When an O vacancy with added 2 H near the interface of orthorhombic Hf0.5Zr0.5O2(100) on amorphous SiO2 (0.7 Å from interface 1, on the orthorhombic Hf₀.₅Zr₀.₅O₂ side) is calculated with HSE06 hybrid DFT (remark: one site in one model; this method missed its lab check), the a_iso (91Zr, atom with the most spin, q = +1) is 102.0 MHz.
When an O vacancy near the interface of amorphous ZrO2 on amorphous Al2O3 (1.7 Å into the amorphous ZrO2 from interface 2, at a site bonded to 1 Al + 2 Zr) is calculated with HSE06 hybrid DFT (remark: one site in one model; the carrier is trapped on other atoms nearby; this method missed its lab check), the a_iso (91Zr, atom with the most spin, q = +1) is -20.3 MHz.